Formula & Symmetry & Theory & Remark & Result \\
\hline
Ag2GeTe4Zn & I-4, no. 82 & PET-OMAD-S (machine-learned potential) & - & volume 29.8 Å³/atom \\
Cr3Si & Pm-3n & HSE06 & without LO-TO splitting & highest zone-center phonon 440 cm-1 \\